| compound | symmetry | case | method | result |
|---|---|---|---|---|
| CoNiAlSi₂ | Pm | - | DFT-r2SCAN | mass density 5.440 g cm⁻³; mean nearest-neighbor separation 2.265 angstrom; lattice parameter along the a axis 4.562 angstrom; cell length b 7.877 angstrom; lattice parameter c 6.822 angstrom; β (conventional cell) 90.02 ° |
| Ag₂HgGeSeTe₃ | P1 | - | DFT-r2SCAN | mass density 6.434 g cm⁻³; mean nearest-neighbor separation 2.590 angstrom |
| CuGa4MnSe8 | R3m | +3% biaxial strain in the (0001) plane | SevenNet-0 (machine-learned potential) | E(ε) − E(0) 13.48 meV/atom; mean in-plane stress σ∥ (positive = tensile) 3.199 GPa |
| FrKAgAuTe₂ | P3m1 | - | DFT-r2SCAN | lattice parameter along the a axis 4.775 angstrom; lattice parameter c 10.63 angstrom; mass density 6.502 g cm⁻³; mean nearest-neighbor separation 3.114 angstrom |
| LaEuAg₂Cu₂Ge₄ | C222 | - | DFT-r2SCAN | incompressibility 87 GPa |
| Hg2SiSe4 | I-42m | - | MACE-MPA-0 (machine-learned potential) | lowest Γ-point phonon frequency excluding acoustic modes (imaginary reported as negative) 17.56 cm⁻¹ |
| He | Im3̄m | under 2 GPa | SCAN0 | computed band gap Eg 22.33 eV |
| CoNiGeSi₃ | R3m | - | DFT-HSE06 | density of states within about 0.2 eV of the Fermi energy 0.155 states/eV per atom; isotropic shear modulus μ (Hill approximation) 68.88 GPa; Young's modulus (Voigt–Reuss–Hill average) 182.3 GPa; c11 286.5 GPa; c12 123.8 GPa; c13 112.1 GPa |